Calculated properties

Within MACE-MPA-0 (machine-learned potential), potassium antimony hexafluoride (001) (Fm-3m) (t_film = 4.5 Å) is found to have a surface energy σ of 0.16 J m-2.
Within MACE-MPA-0 (machine-learned potential), Mg5Sc3 (100) (I4/mmm) (t_film = 10.0 Å) is found to have a surface energy σ of 0.92 J m-2.
Within N12-SX, antiferroelectric potassium cyanide (001) (t_film = 5.3 Å) (remark: doubtful: it includes the strain energy of another functional's geometry) is found to have a surface energy σ of 0.28 J m-2.
Ga5N2PAs2 (11-20) (R3m) (t_film = 5.5 Å) was studied in PET-OMat-S (machine-learned potential) (remark: doubtful: the cell's symmetry or starting geometry may have kept it from a lower structure), where its surface energy σ equals 0.45 J m-2.
Mg4RhAu2Ag (11-20) (R-3m) (t_film = 11.3 Å) was studied in DFT (PBEsol), where its surface energy σ equals 1.12 J m-2.
Within HSE06 hybrid DFT, MgTiAuAg (110) (F-43m) (t_film = 4.6 Å) (remark: doubtful: it includes the strain energy of another functional's geometry) is found to have a surface energy σ of 1.17 J m-2.
Within PET-MAD-S 1.6 (machine-learned potential), MgPb2SSe2 (100) (Imm2) (t_film = 8.1 Å) is found to have a surface energy σ of 0.44 J m-2.
KIrS2 (11-20) (R3m) (t_film = 16.6 Å) was studied in optB86b-vdW (remark: doubtful: it includes the strain energy of another functional's geometry), where its surface energy σ equals 1.06 J m-2.
Within r2SCAN meta-GGA, BaGaAl (11-20) (P-6m2) (t_film = 17.7 Å) is found to have a surface energy σ of 0.89 J m-2.
The (110) surface of Sr2ZnPAs (Cmc21) (16.3 Å film) was studied in r2SCAN+D3(BJ)-ATM, where its surface energy σ equals 1.08 J m-2.
Within DFT-LDA, bismuth sulphide (0001) (R-3c) (t_film = 9.3 Å) is found to have a surface energy σ of 0.47 J m-2.
Within r2SCAN+D3(BJ)+SOC, the (110) surface of MgY2F8 (C2/m) (11.0 Å film) (remark: doubtful: it includes the strain energy of another functional's geometry) is found to have a surface energy σ of 1.26 J m-2.
Pd4AuCu (110) (P4/mmm) (t_film = 11.7 Å) was studied in HSEsol (remark: doubtful: it includes the strain energy of another functional's geometry), where its surface energy σ equals 1.71 J m-2.
Within MACE-MPA-0 (machine-learned potential), the (100) surface of TiVC (I-4m2) (4.1 Å film) is found to have a surface energy σ of 2.14 J m-2.
Within r2SCAN meta-GGA, TaRh2Ni (100) (I4/mmm) (t_film = 7.7 Å) is found to have a surface energy σ of 2.59 J m-2.
The (100) surface of Ti6CoCu (I4/mmm) (10.5 Å film) was studied in N12 (remark: doubtful: it includes the strain energy of another functional's geometry), where its surface energy σ equals 2.03 J m-2.
Within MACE-MPA-0 (machine-learned potential), the (111) surface of Cs2OsCl6 (Fm-3m) (11.7 Å film) is found to have a surface energy σ of 0.08 J m-2.
Within r2SCAN meta-GGA, In2Ga3As4Sb (100) (I-4m2) (t_film = 8.4 Å) is found to have a surface energy σ of 0.55 J m-2.
Within vdW-DF3-opt2, the (10-10) surface of MgYZn (P-62m) (12.9 Å film) (remark: doubtful: it includes the strain energy of another functional's geometry) is found to have a surface energy σ of 1.33 J m-2.
V4Cr5 (110) (I4/mmm) (t_film = 6.1 Å) was studied in PET-OMat-S (machine-learned potential), where its surface energy σ equals 2.85 J m-2.
Within DFT (PBEsol), Mn2Fe (110) (C2/m) (t_film = 11.7 Å) (remark: doubtful) is found to have a surface energy σ of 3.51 J m-2.
Within DFT (PBEsol), CsAlSe2 (001) (C2/c) (t_film = 16.6 Å) is found to have a surface energy σ of 0.47 J m-2.
Within PET-OMat-S (machine-learned potential), MnNi5 (10-10) (P-62m) (t_film = 7.4 Å) is found to have a surface energy σ of 2.47 J m-2.
Sc2PtSn (110) (P4/mmm) (t_film = 9.3 Å) was studied in vdW-DF (remark: doubtful: it includes the strain energy of another functional's geometry), where its surface energy σ equals 0.85 J m-2.
Ti5AlSb2 (101) (I4/mcm) (t_film = 4.6 Å) was studied in BEEF-vdW (remark: doubtful: it includes the strain energy of another functional's geometry), where its surface energy σ equals 1.52 J m-2.
Ca2AlSi (010) (Amm2) (t_film = 11.1 Å) was studied in DFT-LDA, where its surface energy σ equals 1.03 J m-2.
Hf4SnC2Se (11-20) (P-6m2) (t_film = 6.7 Å) was studied in HSE06 hybrid DFT (remark: doubtful: it includes the strain energy of another functional's geometry), where its surface energy σ equals 2.22 J m-2.
Within r2SCAN+SOC, Ti2Pt2In (100) (P4/mbm) (t_film = 11.0 Å) is found to have a surface energy σ of 2.04 J m-2.
ordered Mg0.4Cd0.6S (100) (I-4m2) (t_film = 4.1 Å) was studied in HSE06 hybrid DFT, where its surface energy σ equals 0.40 J m-2.
Within DFT (PBEsol), Y3Au2Ag3 (10-10) (P-62m) (t_film = 19.1 Å) is found to have a surface energy σ of 1.45 J m-2.
Within HSE06 hybrid DFT, radium oxide (11-20) (P63/mmc) (t_film = 3.9 Å) is found to have a surface energy σ of 0.23 J m-2.
Within MACE-MPA-0 (machine-learned potential), WVO4 (110) (I41md) (t_film = 4.7 Å) is found to have a surface energy σ of 1.18 J m-2.